{"compound": "hexagonal HfZr6Sn3B8", "space_group": "P-6m2, no. 187", "method": "DFT-r2SCAN", "room-temperature resistivity [μΩ cm]": 10}
{"compound": "cubic indium(I) iodide (InI)", "space_group": "Fm-3m, no. 225", "measured": "InI (Cmcm): cohesive energy = 2.35 eV per atom; InI (orthorhombic, Cmcm): density = 5.32 g/cm³ (298 K)", "method": "r²SCAN+rVV10", "theoretical density [g/cm3]": 4.93, "energy above the convex hull of competing phases [meV per atom]": 62, "crystal binding energy relative to isolated atoms [eV per atom]": 2.51}
{"compound": "MgMoO4", "space_group": "Cmcm", "system": "temperature: 300", "method": "PET-OMAD, anharmonic (SCPH) (on a structure that the potential relaxed and DFT didn't)", "lowest static phonon frequency in the supercell at 300 K (SCPH, machine-learned potential) [cm⁻¹]": 59, "static-limit frequency of the lowest-lying mode that doubles the unit cell, from SCPH at 300 K with a machine-learned force field [cm⁻¹]": 79, "lattice anharmonicity σ from SCPH calculations at 300 K with a machine-learned force field": 0.19, "vibrational free energy F_vib at T = 300 K (SCPH, ML potential) [meV per atom]": 47.2, "temperature above which the structure is dynamically stable by SCPH with a machine-learning interatomic potential [K]": 0.0}
{"compound": "Li3N", "space_group": "Pm-3n", "measured": "Li3N (P6/mmm): density = 1.28 g/cm³", "method": "DFT-r2SCAN", "theoretical density [g/cm3]": 1.84, "energy above the convex hull of competing phases [meV per atom]": 194, "crystal binding energy relative to isolated atoms [eV per atom]": 2.63}
{"compound": "tetragonal Sr2Ti2O5", "space_group": "P4/mmm, no. 123", "method": "DFT-PBEsol", "computed band gap [eV]": 0.0}
{"compound": "monoclinic Ga4Al2O9", "space_group": "C2/m, no. 12", "method": "DFT-r2SCAN", "computed smallest direct gap [eV]": 3.65}
{"compound": "CsGeTaS5", "space_group": "P1", "method": "r²SCAN+rVV10", "lowest optical phonon frequency ω_opt(Γ) [cm⁻¹]": 39, "highest zone-centre vibrational frequency including the LO shift [cm⁻¹]": 449}
{"compound": "rhombohedral Cs4Ti4Ge3O16", "space_group": "R3m, no. 160", "method": "r²SCAN+rVV10", "theoretical density [g/cm3]": 4.05, "energy above the convex hull of competing phases [meV per atom]": 5, "crystal binding energy relative to isolated atoms [eV per atom]": 5.61}